We ran GGA-PBEsol on Hg2ZnCd3O6 (C2/m, monoclinic) (C2/m order with 67% unlike pairs) and found that its volume is 14 Å³/atom.
When NbTlOBr4 (C2, monoclinic) (+0.8% biaxial strain in the (010) plane) is calculated with rev-vdW-DF2, the hole mass (harmonic mean over directions) is 0.574 m_e, the energy relative to the unstrained cell is 0.283 meV/atom and the mean in-plane stress, positive in tension is 0.286 GPa.
When CeNF (R-3m, rhombohedral) is calculated with GGA-PBEsol (remark: doubtful: the result may have an error that comes from the set-up or the analysis), the electron effective mass is 5.83 m_e.
We ran PET-OMat-S (machine-learned potential) on Zn3Pt (I4/mmm, tetragonal) and found that its shear modulus (Hill average) is 42.27 GPa, its Young's modulus (Hill average) is 114.1 GPa, its elastic constant C11 is 155.5 GPa, its elastic constant C12 is 136.1 GPa, its elastic constant C13 is 92.59 GPa and its elastic constant C33 is 188.6 GPa.
When CdZn5GeO8 (Immm, orthorhombic) is calculated with WC (remark: doubtful: it includes the strain energy of another functional's geometry), the formation energy is -1.4 eV/atom.
When AlGaIn2O4 (I-4, tetragonal) is calculated with r²SCAN, the electron effective mass is 0.50 m_e.
When Sn6S2PoTe3 (C2/m) (+1.5% uniaxial strain along [010]) is calculated with GGA-PBEsol, the energy relative to the unstrained cell is 0.807 meV/atom and the uniaxial stress, positive in tension is 0.591 GPa.
When BeZnSeTe (Pmm2) (-1% biaxial strain in the (010) plane) is calculated with GGA-PBEsol (remark: without LO-TO splitting), the highest zone-center phonon is 493 cm-1.